{"formula": "rhombohedral AlInPSb", "sg": "R3m, no. 160", "case": "(112̄0) slab, 4.3 Å film", "xc": "PET-OMat-S (machine-learned potential)", "E_surf [J m⁻²]": 0.29}
{"formula": "cubic Cd₃Pd", "sg": "Pm3̄m, no. 221", "case": "(111) slab, 9.6 Å film", "xc": "PBE", "remark": "doubtful: it includes the strain energy of another functional's geometry", "E_surf [J m⁻²]": 0.50}
{"formula": "trigonal GaIn₂As₂Sb", "sg": "P3m1, no. 156", "case": "(112̄0) slab, 4.3 Å film", "xc": "PBE+D4", "remark": "doubtful: it includes the strain energy of another functional's geometry", "E_surf [J m⁻²]": 0.50}
{"formula": "NbW2Si6", "sg": "C2/m", "case": "(100) surface, 11.9 Å film", "xc": "PBEsol", "remark": "doubtful: it includes the strain energy of another functional's geometry", "E_surf [J m⁻²]": 2.77}